Calculated properties

| formula | symmetry | system | measured | method | ΔE_f [eV atom⁻¹] |
|---|---|---|---|---|---|
| antimony triazide | P-1 | - | - | r2SCAN+rVV10 | 0.56 |
| Bi7Cu16HfO32 | C2 | - | - | r2SCAN+U | -1.09 |
| Sr2GeO4 | I4/mmm | no spin | - | DFT-r2SCAN | -2.67 |
| lanthana | R-3 | - | La2O3 (P-3m1): formation enthalpy -1790 kJ/mol (298 K) | DFT-r2SCAN | -3.65 |
| alpha-chromium | - | spin polarization neglected | - | r2SCAN+rVV10 | 0.24 |
| TiV | P21/m | - | - | DFT-PBEsol | 0.10 |
| Mo3ReSb4O4F36 | P1 | - | - | r2SCAN+rVV10 | -2.50 |
| Zr2InN | R-3m | - | - | DFT-r2SCAN | -1.19 |
| FeGa11Se30 | P1 | - | - | r2SCAN+rVV10 | -0.44 |
| NaHf5Te10 | P-1 | - | - | r2SCAN+rVV10 | -0.99 |
| TiRhZn | P63/mmc | - | - | DFT-r2SCAN | -0.54 |
| Ti4N5 | C2/m | - | - | DFT-r2SCAN | -1.74 |
| CuSbAs2 | P21/c | - | - | DFT-r2SCAN | 0.03 |
| Sc2Ge | Pnma | - | - | r2SCAN+rVV10 | -0.76 |
| Ba8InCr7F40 | P1 | - | - | r2SCAN+U | -3.59 |
| Sc2Ir3Al | Cmmm | - | - | DFT-PBEsol | -0.97 |
| BaAlH5 | Pmn21 | - | - | DFT-r2SCAN | -0.37 |
| Nb6Mo5Os | Immm | - | - | DFT-r2SCAN | -0.20 |
| Zn3Mo2O9 | P21/m | - | - | r2SCAN+U | -1.86 |
| Bi7O5F11 | C2 | - | - | DFT-r2SCAN | -2.20 |
| Y3C2 | P-3m1 | - | - | rev-vdW-DF2 | -0.38 |
| MnGa31Sb24As8 | Cm | - | - | r2SCAN+rVV10 | -0.24 |
| Ba24Mn7TaO40 | I-4m2 | - | - | r2SCAN+U | -2.70 |
| NaCaAlF6 | P321 | - | - | DFT-r2SCAN | -3.83 |